{"compound": "AlAcO3", "space_group": "Pm-3m", "system": "compare: mixture", "method": "PBEsol against the same mixture", "ΔE vs. competing-phase mixture (PBEsol) [meV per atom]": -130}
{"compound": "Al12Pd", "space_group": "Cmmm", "system": "compare: mixture", "method": "PBEsol against the same mixture", "ΔE vs. competing-phase mixture (PBEsol) [meV per atom]": 39}
{"compound": "Pt2Er3", "space_group": "P-3m1", "system": "compare: mixture", "method": "PBEsol against the same mixture", "ΔE vs. competing-phase mixture (PBEsol) [meV per atom]": 32}
{"compound": "Ru3ThSi2", "space_group": "P6/mmm", "system": "compare: mixture", "method": "PBEsol against the same mixture", "ΔE vs. competing-phase mixture (PBEsol) [meV per atom]": 47}
{"compound": "W2CO2", "space_group": "P63/mmc", "system": "compare: mixture", "method": "PBEsol against the same mixture", "ΔE vs. competing-phase mixture (PBEsol) [meV per atom]": -1}
{"compound": "Re2LuBC", "space_group": "Cmcm", "system": "compare: mixture", "method": "PBEsol against the same mixture", "ΔE vs. competing-phase mixture (PBEsol) [meV per atom]": 18}
{"compound": "Mo3Ge4Si2", "space_group": "Pnma", "system": "compare: mixture", "method": "PBEsol against the same mixture", "ΔE vs. competing-phase mixture (PBEsol) [meV per atom]": 0.0}
{"compound": "Cr2N", "space_group": "P-31m", "system": "compare: mixture", "method": "PBEsol against the same mixture", "ΔE vs. competing-phase mixture (PBEsol) [meV per atom]": -141}
{"compound": "Si2CN4", "space_group": "Aea2", "system": "compare: mixture", "method": "PBEsol against the same mixture", "ΔE vs. competing-phase mixture (PBEsol) [meV per atom]": 86}
{"compound": "YSrS2", "space_group": "R-3m", "system": "compare: mixture", "method": "PBEsol against the same mixture", "ΔE vs. competing-phase mixture (PBEsol) [meV per atom]": 21}
{"compound": "Ra5Sc4O11", "space_group": "Cc", "system": "compare: mixture", "method": "PBEsol against the same mixture", "ΔE vs. competing-phase mixture (PBEsol) [meV per atom]": 38}